{"compound": "CdZnTe2(100) [P-4m2] [zincblende (110)] covered by TiW(110) [Fd-3m] [bcc (110)], fit 4", "method": "r²SCAN+rVV10 with HSE06 band edges", "remark": "this method failed a lab check: a barrier's change between two metals on one substrate", "n-type barrier height [eV]": 0.164, "p-type barrier height [eV]": 1.37}
{"compound": "Ag(110) [Fm-3m]/ZnSe(110) [F-43m] junction", "method": "r²SCAN+rVV10", "shortest distance across the interface [angstrom]": 2.60, "interfacial dipole energy [eV]": -0.618}
{"compound": "GaN/In0.25Ga0.75N on In0.25Ga0.75N(10−10)", "method": "HSE06 + spin-orbit coupling", "remark": "this method failed a lab check: barrier for holes", "E_v(first layer) - E_v(second layer) [eV]": -0.0239}
{"compound": "CaFI/MoSeS van der Waals heterostructure", "method": "r²SCAN+rVV10 with HSE06 band edges", "remark": "this method failed a lab check: barrier for holes", "E_v(bottom layer) - E_v(top layer) [eV]": 0.747}
{"compound": "K(100) [Im-3m]/ZnO(10-10) [P6_3mc] junction", "method": "r²SCAN+rVV10", "shortest distance across the interface [angstrom]": 2.51, "interfacial dipole energy [eV]": -2.08}
{"compound": "Cu(111) [Fm-3m]/CuGaO2(01-12) [R-3m] junction", "method": "r²SCAN+rVV10", "shortest distance across the interface [angstrom]": 2.07, "interfacial dipole energy [eV]": 0.604}
{"compound": "SrHg(100) [Pm-3m]/BaGeO3(001) [P2_12_12_1] junction", "method": "r²SCAN+rVV10", "shortest distance across the interface [angstrom]": 2.42, "interfacial dipole energy [eV]": 1.26}
{"compound": "I4/mmm WSi2(001) on Pmc21 AlGaN2(010) [wurtzite (10-10)]", "method": "r²SCAN+rVV10 with HSE06 band edges", "remark": "this method failed a lab check: a barrier's change between two metals on one substrate", "n-type barrier height [eV]": 1.64, "p-type barrier height [eV]": 2.75}
{"compound": "Cu3PSe4(010) [Pmn2_1]/HfS2(0001) [P-3m1] junction", "method": "r²SCAN+rVV10", "work of interfacial separation [J/m²]": 0.283, "shortest distance across the interface [angstrom]": 2.35, "interfacial dipole energy [eV]": -0.514}
{"compound": "Mg(0001) in contact with N-ended Ta2N(−12−11)", "method": "r²SCAN+rVV10", "work of separation (WoS) [J/m²]": 2.40, "adhesion energy W_ad (capped at twice the metal's surface energy) [J/m²]": 1.33, "equilibrium contact angle [°]": 0, "interfacial distance [angstrom]": 1.22}
{"compound": "Fm-3m LaN(100) on Pm-3m LaAlO3(100)", "method": "r²SCAN+rVV10", "work of interfacial separation [J/m²]": 3.21, "shortest distance across the interface [angstrom]": 1.93, "interfacial dipole energy [eV]": -0.966}
{"compound": "WTe2/WSeTe van der Waals heterostructure", "method": "r²SCAN+rVV10 with HSE06 band edges", "E_c(top layer) - E_c(bottom layer) [eV]": -0.388}
{"compound": "ZnSiN2(010) [Pna2_1]/HfO2(110) [Fm-3m] junction", "method": "r²SCAN+rVV10", "work of interfacial separation [J/m²]": 2.17, "shortest distance across the interface [angstrom]": 1.61, "interfacial dipole energy [eV]": 2.41}
{"compound": "Lu3Bi on amorphous Al2O3", "method": "DFT (r2SCAN)", "remark": "a learned potential made the glass; this method failed a lab check: effective work function on HfO₂", "metal gate effective work function [eV]": 3.29}
{"compound": "PaN(100) [Fm-3m]/PrHg(100) [Pm-3m] junction", "method": "r²SCAN+rVV10", "work of interfacial separation [J/m²]": 1.85, "shortest distance across the interface [angstrom]": 2.64, "ΔΦ (film relative to the substrate) [eV]": -0.412}
{"compound": "Cmcm CaAg(001) on P31c Si3N4(10-10)", "method": "r²SCAN+rVV10", "remark": "this method failed a lab check: work of separation", "work of interfacial separation [J/m²]": 2.72}
{"compound": "BiInO3(010) [Pna2_1] covered by Cu(110) [Fm-3m]", "method": "r²SCAN+rVV10 with HSE06 band edges", "remark": "this method failed a lab check: a barrier's change between two metals on one substrate", "n-type barrier height [eV]": 1.58, "p-type barrier height [eV]": 2.26}
{"compound": "Pd3Sn(111) [Pm-3m]/InBi(102) [P4/nmm] junction", "method": "r²SCAN+rVV10", "work of interfacial separation [J/m²]": 1.63, "shortest distance across the interface [angstrom]": 2.69, "ΔΦ (film relative to the substrate) [eV]": 0.569}
{"compound": "Mo(110) in contact with LiTaO3(11−20)", "method": "r²SCAN+rVV10 with HSE06 band edges", "n-type barrier height [eV]": 1.11}
{"compound": "Mn3Co/amorphous ZrO2 interface", "method": "r²SCAN with HSE06 band edges", "remark": "a learned potential made the glass; doubtful", "p-type barrier height [eV]": 3.70}
{"compound": "K(110) [Im-3m]/Cs2GeF6(110) [Fm-3m] junction", "method": "r²SCAN+rVV10", "remark": "this method failed a lab check: work of separation", "work of interfacial separation [J/m²]": 0.228}
{"compound": "CuMnAs(110) [P4/nmm]/CaO2H2(0001) [P-3m1] junction", "method": "r²SCAN+rVV10", "shortest distance across the interface [angstrom]": 2.22, "interfacial dipole energy [eV]": 2.26}
{"compound": "SrAs(10-10) [P-62m] covered by TiRu(110) [Pm-3m]", "method": "r²SCAN+rVV10 with HSE06 band edges", "remark": "this method failed a lab check: a barrier's change between two metals on one substrate", "n-type barrier height [eV]": -0.0622, "p-type barrier height [eV]": 0.634}
{"compound": "Ca2Si(001) [Pnma]/TbN(100) [Fm-3m] heterojunction", "method": "r²SCAN+rVV10 with HSE06 band edges", "remark": "4f levels left out", "E_v(film) - E_v(substrate) [eV]": 0.722, "E_c(film) - E_c(substrate) [eV]": 0.669}
{"compound": "monolayer MoSi2N4 supported on VSe2", "method": "r²SCAN+rVV10 with HSE06 band edges", "remark": "this method failed a lab check: a barrier's change between two contacts, against spectra", "n-type barrier height [eV]": 1.57, "p-type barrier height [eV]": 0.810}
{"compound": "Al(110) [Fm-3m]/LaOF(101) [P4/nmm] junction", "method": "r²SCAN+rVV10", "remark": "this method failed a lab check: work of separation", "work of interfacial separation [J/m²]": 1.05}
{"compound": "CdSnP2(110) [I-42d]/Ge(110) [Fd-3m] junction", "method": "r²SCAN+rVV10", "work of interfacial separation [J/m²]": 2.05, "shortest distance across the interface [angstrom]": 2.33, "interfacial dipole energy [eV]": -0.0583}
{"compound": "AlP(110) [F-43m]/Lu2WO6(001) [P2/c] junction", "method": "r²SCAN+rVV10", "work of interfacial separation [J/m²]": 2.05, "shortest distance across the interface [angstrom]": 1.77, "interfacial dipole energy [eV]": 1.24}
{"compound": "monolayer ZrSe2 supported on TiS2", "method": "r²SCAN+rVV10 with HSE06 band edges", "remark": "this method failed a lab check: a barrier's change between two contacts, against spectra", "n-type barrier height [eV]": 0.903, "p-type barrier height [eV]": 0.139}
{"compound": "rock-salt titanium(IV) carbide", "method": "DFT (r2SCAN)", "rigidity modulus [GPa]": 193, "E [GPa]": 466, "observed": "shear modulus 193 GPa (298 K), Young's modulus 450 GPa (fcc)"}
{"compound": "F-43m GaP(110) on I41/amd TiO2(112), fit 2", "method": "r²SCAN+rVV10", "work of interfacial separation [J/m²]": 0.439, "shortest distance across the interface [angstrom]": 1.86, "interfacial dipole energy [eV]": 0.0474}
{"compound": "P63/mmc PtSb(10-10) on Fm-3m TaN(100)", "method": "r²SCAN+rVV10", "work of interfacial separation [J/m²]": 1.39, "shortest distance across the interface [angstrom]": 2.43, "ΔΦ (film relative to the substrate) [eV]": 1.46}